DFT results

Calculations on tetragonal AlGa$_{2}$Sb$_{3}$ (I$\bar{4}$m2) with r2SCAN+rVV10 yield an enthalpy of formation of -0.21 eV atom⁻¹.
Calculations on Sr2PbO4-type cadmium orthostannate with DFT-HSE06 yield an enthalpy of formation of -1.35 eV atom⁻¹.
With DFT-r2SCAN, we obtain for tetragonal Zn$_{3}$Ni$_{4}$Mn (I4/mmm) an enthalpy of formation of -0.24 eV atom⁻¹.
Calculations on orthorhombic V$_{3}$GeC (Cmcm) with r2SCAN+rVV10 yield an enthalpy of formation of -0.56 eV atom⁻¹.
With r2SCAN+rVV10, we obtain for rhombohedral Al$_{2}$CaSb$_{2}$O$_{7}$ (R32) an enthalpy of formation of -2.54 eV atom⁻¹.
Calculations on ThAl3 (Pm-3m) with DFT-r2SCAN yield an enthalpy of formation of -0.30 eV atom⁻¹. When ThAl3 (P63/mmc) is measured, the formation enthalpy is -26.7 kcal/mol (298 K).
With r2SCAN+rVV10, we obtain for hexagonal Sn$_{3}$Ni (P6$_{3}$/m) an enthalpy of formation of 0.02 eV atom⁻¹.
With DFT-r2SCAN, we obtain for orthorhombic Ti$_{3}$GeO$_{8}$ (C222) an enthalpy of formation of -2.93 eV atom⁻¹.
With DFT-r2SCAN, we obtain for rhombohedral PuBi$_{6}$O$_{12}$ (R$\bar{3}$) an enthalpy of formation of -1.57 eV atom⁻¹.
With r2SCAN+rVV10, we obtain for Cd5OS4 (I-4) an enthalpy of formation of -0.85 eV atom⁻¹.
With DFT-r2SCAN, we obtain for monoclinic wolframite scandium orthoniobate an enthalpy of formation of -3.37 eV atom⁻¹.
Calculations on hexagonal Ni$_{3}$Hf$_{2}$Si (P6$_{3}$/mmc) with DFT-r2SCAN yield an enthalpy of formation of -0.66 eV atom⁻¹.
Calculations on spinel CdCr2O4 (Fd-3m) with DFT-r2SCAN yield an enthalpy of formation of -2.13 eV atom⁻¹.
Calculations on cubic Ga$_{8}$TlPd$_{16}$Zr$_{7}$ (Fm$\bar{3}$m) with DFT-r2SCAN yield an enthalpy of formation of -0.68 eV atom⁻¹.
With DFT-r2SCAN, we obtain for orthorhombic Mn$_{2}$WB$_{4}$ (Immm) an enthalpy of formation of -0.39 eV atom⁻¹.
Calculations on orthorhombic La$_{3}$SbSe$_{2}$ (Immm) with DFT-r2SCAN yield an enthalpy of formation of -2.01 eV atom⁻¹.
Calculations on monoclinic MoAlO$_{3}$ (P2$_{1}$/m) with r2SCAN+U yield an enthalpy of formation of -2.57 eV atom⁻¹.
Calculations on triclinic SnRb$_{4}$O$_{4}$ (P$\bar{1}$) with DFT-HSE06 yield an enthalpy of formation of -1.45 eV atom⁻¹.
With DFT-r2SCAN, we obtain for monoclinic Co$_{2}$Lu$_{2}$P$_{2}$N (C2/m) an enthalpy of formation of -1.04 eV atom⁻¹.
Calculations on Th2FeB10 (Pbam) with DFT-r2SCAN yield an enthalpy of formation of -0.61 eV atom⁻¹.
Calculations on orthorhombic Ni$_{4}$LaSi (Cmmm) with DFT-r2SCAN yield an enthalpy of formation of -0.50 eV atom⁻¹.
Calculations on tetragonal CdMgSi$_{2}$As$_{4}$ (I$\bar{4}$) with DFT-HSE06 yield an enthalpy of formation of -0.29 eV atom⁻¹.
With r2SCAN+rVV10, we obtain for HgSn3SbP (Imm2) an enthalpy of formation of 0.08 eV atom⁻¹.
Calculations on hexagonal NbTa$_{31}$Li$_{32}$O$_{64}$ (P$\bar{6}$m2) with DFT-r2SCAN yield an enthalpy of formation of -2.59 eV atom⁻¹.
With r2SCAN+rVV10, we obtain for Er2ZnS4 (Fd-3m) an enthalpy of formation of -1.96 eV atom⁻¹.
Calculations on orthorhombic NiCoHf (Imma) with DFT-r2SCAN yield an enthalpy of formation of -0.34 eV atom⁻¹.
With HSE06+D3, we obtain for trigonal GeSb$_{4}$Te$_{6}$S (P$\bar{3}$m1) an enthalpy of formation of -0.14 eV atom⁻¹.
With r2SCAN+rVV10, we obtain for V (Pm-3n) (no spin) an enthalpy of formation of 0.04 eV atom⁻¹.
Calculations on Fe4Al3Ge (P4/mmm) with DFT-r2SCAN yield an enthalpy of formation of -0.08 eV atom⁻¹.
Calculations on rhombohedral Al$_{15}$CoSb$_{12}$As$_{4}$ (R3m) with r2SCAN+rVV10 yield an enthalpy of formation of -0.24 eV atom⁻¹.
With DFT-r2SCAN, we obtain for tetragonal Al$_{2}$Ag$_{4}$Ca (I4/mmm) an enthalpy of formation of -0.23 eV atom⁻¹.
With DFT-r2SCAN, we obtain for monoclinic NbMnLaSrO$_{6}$ (Pc) an enthalpy of formation of -3.10 eV atom⁻¹.